First-principles data

RuSmSi (P4/nmm, #129) was studied in r²SCAN, where its density ρ equals 7.72 g/cm3, its formation energy with respect to competing phases equals -31 meV atom⁻¹ and its N(EF) equals 0.75 per eV per atom.
(C4N2Cl4)(Cl2) (C2/m) was studied in r2SCAN+D4, where its heat of formation equals -0.05 eV/atom.
Within r²SCAN, TiP-type HfAs (P63/mmc) is found to have a density ρ of 10.65 g/cm3, an atomisation energy per atom of 5.77 eV/atom and a N(EF) of 0.29 per eV per atom.
Cu2Ca3O4Br2 (I4/mmm, #139) (double counting: following, kelvin: 600) was studied in PBEsol+DMFT at 600 K, paramagnetic, where its DMFT local moment m_loc on long timescales equals 0.8 Bohr magnetons and its highest DMFT-calculated instantaneous local moment along the quantization axis equals 0.91 Bohr magnetons.
Within GGA-PBE, Co2YB6 (Pmma, #51) is found to have a density ρ of 5.59 g/cm3, a formation energy with respect to competing phases of 71 meV atom⁻¹, an atomisation energy per atom of 6.19 eV/atom and a N(EF) of 0.48 per eV per atom.
Within GGA-PBE, K3MnO4 (Pmn21) is found to have a heat of formation of -1.70 eV/atom.
Within r2SCAN+rVV10, RbTaNiAs2 (I-4m2) is found to have a net magnetic moment μ of 0.00 μB/atom.
RbAl2NbO6 (P-31m) was studied in HSE06, where its computed bandgap energy equals 4.69 eV.
Within GGA-PBE, LiScIrSb (F-43m) is found to have a volume per atom of 16.8 Å^3/atom.
VCrZnO4 (Imma, #74) was studied in r²SCAN (remark: the magnetic order is undecided), where its net magnetic moment μ equals 0.14 μB/atom.
OsAsTe (P21212, #18) was studied in r²SCAN, where its computed bandgap energy equals 0.84 eV.
Within r²SCAN, Sn2ZnBa (P4/nmm, #129) is found to have a volume per atom of 30.7 Å^3/atom.